Calculations on YAlO3 [R-3c] with r2SCAN+rVV10 yield a magnetic moment of 0.00 μ_B/atom.
With PBEsol, quasi-harmonic to first order, we obtain for GaSn8Ge [I-4] a PBEsol coefficient of linear thermal expansion (CLTE) at 300 K, averaged over the three axes of 5.7 10⁻⁶/K, an average linear thermal expansion coefficient from 300 to 1000 K calculated with PBEsol of 6.2 10⁻⁶/K, a GGA-PBEsol mean Grüneisen coefficient at 300 K of 0.59 and an αV BT (300 K, PBEsol) of 0.74 MPa/K.
Calculations on Cs2Cu2TiTe4 [C222] with r2SCAN+rVV10 yield a volumetric mass density of 5.50 g/cm³, an E_compound − E_competing phases of -59 meV per atom and a cohesive energy of the solid of 3.62 eV/atom.
Calculations on LiBeB [Pnma] with r2SCAN meta-GGA yield a volume of 10.6 Å3/atom.